| Crystal | Symmetry | Case | Theory | Remark | Formation energy (EF = Eg/2) [eV] |
|---|---|---|---|---|---|
| LaInS₃ (lanthanum indium sulfide) | Pnma, No. 62 | S vacancy defect (VS), site 4c at 0.35 0.25 0.51, in the growth that favours it most | r²SCAN with HSE06 band edges | further charges may be stable | 0.38 |